ordered Mg0.25Hg0.75Se [Pm-3m] was studied in PET-OMat-S (machine-learned potential) (remark: doubtful: the cell and its end members may not have kept one structure), where its energy relative to the composition-weighted average of MgSe and HgSe in their Fm-3m forms equals 29.41 meV atom⁻¹.